Calculated properties

| formula | space group | case | method | remark | result |
|---|---|---|---|---|---|
| trigonal CaMg2Bi2 | No. 164 | - | HSE06 hybrid DFT | - | calculated energy gap 1.09 eV |
| TaVMoO8 | P1 | P1 order with 100% unlike pairs | DFT-LDA | doubtful: it includes the strain energy of another functional's geometry | E_form -2.64 eV/atom |
| Al4P3As | I-42m | - | PBE0 | - | calculated minimum vertical band gap 2.914 eV |
| orthorhombic SnGeSi2O8 | No. 47 | - | MACE-MPA-0 (machine-learned potential) | - | bulk modulus 221 GPa |
| orthorhombic Ti4CN3 | No. 65 | -1% biaxial strain in the (100) plane | DFT (PBEsol) | - | near-Fermi-level density of states (DOS, window half-width ≈ 0.2 eV) 0.345 states/eV per atom; E_strained − E_unstrained 3.890 meV/atom; average of the two in-plane principal stresses (tension taken as positive) -6.510 GPa |
| tetragonal Al2PAs | No. 115 | - | MACE-MPA-0 (machine-learned potential) | - | V/N 22.0 Å^3/atom |
| Ti3V3GeSi2 | P-6 | - | DFT (PBEsol) | - | V/N 14.3 Å^3/atom |
| layered LiCoO2 | - | - | HSE03 | - | calculated energy gap 3.87 eV |
| hexagonal Mn2SSe | No. 187 | +1% uniaxial strain along [1-100] | DFT (PBE) | - | average Fermi velocity 2.920 10⁵ m/s; largest local spin magnetic moment μ_spin 3.593 μ_B |
| cubic Cs2AgLaCl6 | No. 225 | - | DFT (PBEsol) | - | V/N 31.6 Å^3/atom |
| Ta2NbC3 | C2/m | +2.4% uniaxial strain along [001] | DFT (PBE) | - | longest Ta bond length in the first coordination shell 2.266 Å; mean transverse normal strain -0.558 % |
| rhombohedral Hf2Zr3N5 | No. 166 | - | PET-MAD-S 1.6 (machine-learned potential) | - | bulk modulus 214 GPa |